Simulation summary

## Pt5GaAs [P4/mmm, no. 123]
DFT-r2SCAN results
enthalpy of formation: -0.39 eV/atom

## Hf6PtSn [R-3, no. 148]
DFT-r2SCAN results
unit-cell parameter a: 7.726 Å
unit cell dimension c: 9.465 Å
ρ: 14.10 g/cm^3
average distance from each atom to its closest neighbor: 2.759 Å

## Ta2MoWCo8 [P-4m2, no. 115]
DFT-PBEsol results
remark: doubtful: two programs disagree under PBEsol
R(589 nm): 54.70 %
imaginary refractive index (589 nm): 3.153
imaginary refractive index (193 nm): 2.276

## Al7PAs2Sb4 [R3m, no. 160]
DFT-PBEsol results
V/N: 26.1 Å³/atom

## YPd2Sn2 [I4/mmm, no. 139]
PET-MAD-S 1.6 (machine-learned potential) results
V/N: 21.8 Å³/atom

## Ba2Cu2BiAs [P-6m2], P-6m2 order with 50% unlike pairs
DFT (LDA) results
DOS within ~0.4 eV of E_F: 0.209 states/eV per atom

## Nb3Si5C8 [P3m1], +2.4% uniaxial strain along [1-100]
SCAN+rVV10 results
DOS within ~0.4 eV of E_F: 0.313 states/eV per atom

## FeCo2Ge4 [C2/m, no. 12], (001) biaxial strain, ε = +1.6%
DFT-PBEsol results
longest Ge bond length in the first coordination shell: 2.448 Å
out-of-plane strain ε_⊥ for the (001) orientation: -1.163 %

## Hf3ZrSb2As2 [P-3m1, no. 164], ordered P-3m1 structure with 5% unlike-atom pairs
DFT-r2SCAN results
ρ: 9.716 g/cm^3
average distance from each atom to its closest neighbor: 2.729 Å
unit-cell parameter a: 3.907 Å
unit cell dimension c: 26.37 Å

## TaW2Mo3Co7 [R3m, no. 160]
PET-OMat-S (machine-learned potential) results
remark: without LO-TO splitting
maximum zone-center phonon frequency (no LO-TO splitting): 366 cm⁻¹

## YPt2Ge2 [P4/nmm, no. 129], at a pressure of 6 GPa
rev-vdW-DF2 results
V/N: 17.9 Å³/atom

## Ti5MnRh4 [P4/mmm, no. 123]
DFT-r2SCAN results
DOS within ~0.2 eV of E_F: 0.666 states/eV per atom

## Cd4SnSe5 [I-4, no. 82]
DFT-PBEsol results
average electron effective mass: 0.89 m_0

## Ti2Co2Cu2PbAl [P-4m2]
DFT-r2SCAN results
calculated bandgap energy: 0.00 eV

## Cs2MgCdAg2S4 [C222]
DFT-HSE06 results
ρ: 4.285 g/cm^3
average distance from each atom to its closest neighbor: 2.650 Å
unit-cell parameter a: 6.395 Å
lattice parameter b: 14.40 Å
unit cell dimension c: 6.282 Å
mean Cd-site bond distance (CN = 4): 2.579 Å

## SrCu2O3 [Pmmn], +1.6% biaxial strain in the (010) plane
DFT-HSE06 results
DOS within ~0.4 eV of E_F: 0.199 states/eV per atom